Calculated properties

Q: What does r2SCAN meta-GGA give for tetragonal Sc2VPd9 (P4/mmm, #123)?
A: The total magnetic moment per atom is 0.00 μB/atom.

Task: estimate the r2SCAN meta-GGA result for monoclinic Zr2SeS2 (C2/m, #12).
Answer: total magnetic moment per atom 0.00 μB/atom

Q: What does r2SCAN meta-GGA give for HfTi2C3 (P-3m1)?
A: The total magnetic moment per atom is 0.00 μB/atom.

Task: estimate the r²SCAN+rVV10 result for trigonal ScTaC (P3m1, #156).
Answer: total magnetic moment per atom 0.13 μB/atom

Q: What does r2SCAN meta-GGA give for Ag16PtTa15O48 (R-3)?
A: The total magnetic moment per atom is 0.01 μB/atom.

Task: estimate the r²SCAN+rVV10 result for triclinic In2(N2H6)F8·2H2O (P-1, #2).
Answer: total magnetic moment per atom 0.00 μB/atom

Q: What does r2SCAN meta-GGA give for Nb8Ga (Fmmm)?
A: The total magnetic moment per atom is 0.00 μB/atom.

Task: estimate the r2SCAN meta-GGA result for tetragonal dimanganese arsenide (P4/nmm, #129) (remark: the magnetic order is undecided).
Answer: total magnetic moment per atom 0.00 μB/atom

Task: estimate the HSE06 hybrid DFT result for tetragonal K4TeO5 (P4_2/mnm, #136).
Answer: total magnetic moment per atom 0.00 μB/atom

Q: What does r²SCAN+rVV10 give for monoclinic Sr2ZnTeO6 (C2/m, #12)?
A: The total magnetic moment per atom is 0.00 μB/atom.

Q: What does r²SCAN+U give for monoclinic Mg2Ru3O8 (C2/m, #12)?
A: The total magnetic moment per atom is 0.00 μB/atom.

Task: estimate the r²SCAN+rVV10 result for orthorhombic Mn3Zn5 (Cmmm, #65) (remark: the magnetic order is undecided).
Answer: total magnetic moment per atom 0.46 μB/atom

Task: estimate the r2SCAN meta-GGA result for Gd2Co2In (Cmmm).
Answer: total magnetic moment per atom 2.52 μB/atom

Q: What does r2SCAN meta-GGA give for TiO(SO4) (Pnma)?
A: The total magnetic moment per atom is 0.00 μB/atom.

Q: What does r²SCANh give for tetragonal CoIn8Ga7Sb16 (I-42m, #121)?
A: The total magnetic moment per atom is 0.08 μB/atom.

Q: What does r²SCAN+rVV10 give for triclinic NaTi5Te10 (P-1, #2)?
A: The total magnetic moment per atom is 0.00 μB/atom.

Task: estimate the rev-vdW-DF2 result for tetragonal LaAsOS2 (P4/nmm, #129).
Answer: total magnetic moment per atom 0.00 μB/atom

Task: estimate the r2SCAN meta-GGA result for CoSc3O7 (Amm2).
Answer: total magnetic moment per atom 0.18 μB/atom

Task: estimate the r2SCAN meta-GGA result for Cs4BaI6 (R-3c).
Answer: total magnetic moment per atom 0.00 μB/atom

Task: estimate the r2SCAN meta-GGA result for tetragonal La4Ni2Ru (I-42d, #122).
Answer: total magnetic moment per atom 0.00 μB/atom

Q: What does r2SCAN meta-GGA give for rhombohedral Sr3Ta4O12F2 (R-3m, #166)?
A: The total magnetic moment per atom is 0.00 μB/atom.

Task: estimate the r²SCANh result for triclinic ordered In0.0625Ga1.9375O3 (P1, #1).
Answer: total magnetic moment per atom 0.00 μB/atom

Q: What does r2SCAN meta-GGA give for cubic La4IrAg (F-43m, #216)?
A: The total magnetic moment per atom is 0.00 μB/atom.

Task: estimate the r2SCAN meta-GGA result for tetragonal Nb8Re (I4/mmm, #139).
Answer: total magnetic moment per atom 0.00 μB/atom